DFT results

monoclinic Ta$_{2}$EuS$_{6}$ [C2/c]; r2SCAN; heat of formation -1.31 eV per atom
trigonal Al$_{2}$BeC$_{2}$ [P$\bar{3}$m1]; r2SCAN; heat of formation 0.18 eV per atom
orthorhombic Cu$_{3}$YO$_{3}$ [Pnna]; r2SCAN; heat of formation -1.68 eV per atom
monoclinic TiHf$_{3}$N$_{5}$ [C2/m]; r2SCAN; heat of formation -1.83 eV per atom
Ba2LaTi3H3O6 [P63/mmc], no spin; r2SCAN; heat of formation -2.46 eV per atom
orthorhombic InCoLaO$_{5}$ [Pbam]; r2SCAN+U; heat of formation -1.96 eV per atom
monoclinic RuBiO$_{5}$ [Cc]; r2SCAN+rVV10; heat of formation -0.92 eV per atom
Sr4CoPd3As4 [P63/mmc]; PBEsol; heat of formation -0.89 eV per atom
monoclinic ScFeCaO$_{4}$ [P2$_{1}$/c]; r2SCAN+U; heat of formation -2.97 eV per atom
orthorhombic V$_{7}$NbO$_{8}$ [Cmm2]; HSE06; heat of formation -2.33 eV per atom
orthorhombic Ga$_{5}$BaSi$_{3}$ [Pmm2]; r2SCAN; heat of formation -0.10 eV per atom
tetragonal Bi$_{9}$Lu$_{5}$Ba$_{12}$O$_{42}$ [I4/m]; r2SCANh; heat of formation -2.31 eV per atom
trigonal Mg$_{5}$La$_{3}$Ca [P$\bar{3}$m1]; r2SCAN; heat of formation -0.12 eV per atom
orthorhombic Ga$_{7}$Ge$_{2}$ [Pmma]; r2SCAN; heat of formation 0.12 eV per atom
Lu2MoN4 [Pnma], no spin; r2SCAN; heat of formation -1.43 eV per atom
FeIn2Si [P4/nmm]; r2SCAN; heat of formation -0.10 eV per atom